DFT results

HISS predicts that N on Ge's site next to a vacancy of Ge in diamond-cubic Ge in Fd-3m (net spin 0 μB at charge -1 and 1 μB at charge -2) (remark: the spin is unsure; such barriers missed their lab check, and real ones can be far lower) has a ΔEb for e⁻ capture (Marcus), initial charge state -1 of 0.26 eV.

rev-vdW-DF2//r2SCAN+rVV10 gives the reaction aniline → NHPh* + H* (by N-H scission, opening one of the surface's Si-Ge bonds) on Si0.5Ge0.5(100), with OH on each dimer's Si and H on its Ge, on alternate sides of the row (slab cell with a surface area of 1.22 nm²) (remark: r2SCAN+rVV10 missed its lab check on barriers; a higher saddle may lie on the way; one random arrangement of the alloy) an activation barrier relative to the adsorbed state of 0.92 eV and an ETS − E(separated reactants) of 0.19 eV.

rev-vdW-DF2 predicts that an ordered monolayer of the silanetriol C12H28O3Si (O-H* + R-Si(OH)3 → O-Si(OH)2R* + H2O, R = dodecyl) on SiO₂(0001) (α-quartz, 9.7 geminal SiOH/nm²) (1-molecule cell, 4.87 molecules/nm²) (remark: this kind of calculation missed its lab check; such changes were mostly too negative; the silanes aren't cross-linked; includes a rearrangement of the surface) has a work function change upon coating (vacuum level shift, no band bending) of -1.52 eV.

DFT-PBEsol gives Bi-doped polar orthorhombic HfO₂ (Pca2₁) with Bi on 6.25% of cation sites and charge-compensating vacancies on 1.56% of O sites (zero stress, single Hf₃₀Bi₂O₆₃ SQS, single domain, axis 1 ∥ long axis, axis 3 ∥ P (fluorite reference)) (remark: not checked against measurements) a second-order elastic constant C44 of 85 GPa, a second-order elastic constant C55 of 81 GPa and a second-order elastic constant C66 of 116 GPa.

HSE06 on r2SCAN geometries gives an O atom (bonded to 1 In, 2 Ga and 1 Zn at 1.88 to 2.29 Å) in amorphous InGaZnO_x (In/Ga/Zn molar ratio 2/2/1) (melt-quench model no. 7, without defects) (remark: such values missed their lab check; a learned potential made the glass) an oxygen-17 quadrupolar coupling C_Q of -2.97 MHz.

HISS gives oxygen vacancy near the a-ZrO₂/a-Al₂O₃ interface (1.7 Å deep in the a-ZrO₂ layer measured from interface 2, bonded to 1 Al and 2 Zr) (remark: one site in one model; shallow levels aren't counted; a nearby site is lower; a lower state of another sort isn't counted; includes a wider rearrangement of the stack; the carrier is trapped on other atoms nearby; a lower structure may be missing) a stable defect charge at EF − EV = 0, with EV that of a-ZrO₂ of 2 e and a q at EF = E_CBM of amorphous ZrO₂ of 0.00 e.

DFT-r2SCAN gives the Si_C defect in trigonal W₂C (tungsten hemicarbide) in P3̄1m (energetically preferred inequivalent site, rich-limit μ set by the bulk elements or by vacancies forming spontaneously, secondary compounds excluded) (remark: not checked against measurements) an E_sol(Si), W-rich, μ_Si = E_bulk(Si) of 3.34 eV and an E_sol(Si), C-rich, μ_Si = E_bulk(Si) of 3.42 eV.

rev-vdW-DF2//r2SCAN+rVV10 predicts that butanal adsorbed on hydroxylated monoclinic ZrO2(-111), with 4.5 bridging OH per nm² (coverage 0.75 per nm², intact) (remark: not checked against measurements; a bond of the surface opens) has an adsorbate binding energy Eb (more negative = stronger binding) of -1.20 eV.

r2SCAN-D4/SMD//B3LYP-D4 with 12 explicit outer waters predicts that the aqueous deprotonation with ligand loss [Cu(C₃H₃O₄)(H₂O)₄]⁺ → [Cu(C₃H₂O₄)(H₂O)₃] + H₂O + H⁺ (ligand, in any protonation state: malonate) (remark: the same calculation in ωB97M-V/SMD missed its lab check; the method's mean absolute error on like measurements is 2.6 log units) has a −log Ka at 25 °C of -2.6.

ωB97M-V//ωB97X-D3(BJ) predicts that the gas-phase dissociative ionization e⁻ + SiCl2(thf) → SiCl2⁺ + THF + 2 e⁻ (thf: tetrahydrofuran) (remark: not checked against measurements) has a thermochemical threshold Eth(0 K) of 10.44 eV.

RPBE gives the Cd_Al defect in khatyrkite (copper dialuminide) (remark: not checked against measurements) a relaxation volume of 6.8 Å^3, a formation energy sensitivity to equibiaxial tensile strain in the (001) plane, ∂E_form/∂ε of -70 meV/% and a dE_f/dε (uniaxial stress ∥ [100], tensile ε > 0) of -22 meV/%.

r2SCAN+rVV10 predicts that rs-AlN with 12.5% Si and 4.17% charge-compensating vacancies on the cation sites (zero stress, one Al₄₀Si₆N₄₈ special quasirandom structure (SQS)) has a volume per cation of 16.16 Å^3.

DFT (LDA) gives an AcBbA BcCaB-stacked α-In₂Se₃ bilayer with the fourfold-coordinated sides facing inward (registry given bottom first, anions in caps, symmetric dual-gate FET doping, electronic T = 300 K, frozen ions, top-minus-bottom vacuum offset with both sides extrapolated to the slab center (halfway between the outermost atoms)) (remark: the same calculation in r2SCAN+rVV10 missed its lab check) an electrostatic potential step at ne = 3×10¹³ cm⁻² of -23.5 mV.

rev-vdW-DF2 predicts that CCHCH₂CHCCH₂CH₂CO* on Ir(111) has a shortest C–Ir bond length between adsorbate and surface of 1.97 Å, a shortest O–Ir bond length between adsorbate and surface of 2.16 Å, a max. C-C bond length (adsorbate) of 1.53 Å and a d_C–O of the adsorbed species of 1.27 Å.

DFT-r2SCAN predicts that an O atom (bonded to 1 In and 2 Ga; to 1 In and 3 Ga without the defect; 2.58 Å from the defect) at an O vacancy holding two H (charge +2; as one H on metal and a hydroxyl; the missing O was bonded to 1 In and 2 Ga; nearest metals Ga at 1.8 Å, Ga at 1.9 Å, In at 2.4 Å, Ga at 3.4 Å and In at 3.8 Å) in a-InGaO (In:Ga = 1:1) (remark: such values missed their lab check; a learned potential made the glass) has an oxygen-17 quadrupolar coupling C_Q of 3.88 MHz and an asymmetry parameter η of the electric field gradient tensor of 0.84.

r2SCAN ΔSCF on HSE06 geometries gives an Al atom (bonded to 4 As at 2.48 Å; 0.7 Å into the In0.5Al0.5As from the interface) in a stack of In₀.₅Al₀.₅As/In₀.₅Ga₀.₅As(001) with the In₀.₅Al₀.₅As coherently strained to the substrate (remark: atoms' shifts narrowly missed their lab check; one small model of the interface; the alloy is an ordered stand-in; the frozen core made Al's shifts 12% off in test molecules) a core-level shift (CLS) of Al 2p from its mean binding energy at interior sites of the In₀.₅Al₀.₅As of -0.04 eV.